Computed values

According to DFT-PBEsol, monoclinic GaInAsSb (No. 12) has a lattice constant a of 5.939 Å, a lattice constant b of 5.636 Å, a lattice constant c of 6.096 Å, a density of 7.051 g/cm³, a mean distance to the nearest neighbour of 2.818 Å and a β of the conventional cell of 118.4 °.
Measurements on TiCoSb (F-43m) find a = 5.872 Å (MgAgAs type (half-Heusler)). According to DFT-PBE, half-Heusler TiCoSb (No. 216) has a lattice constant a of 5.890 Å, a density of 7.431 g/cm³, a mean distance to the nearest neighbour of 2.550 Å, a shortest distance from Co to its first shell of neighbours of 2.550 Å and a longest distance from Co to its first shell of neighbours of 2.550 Å.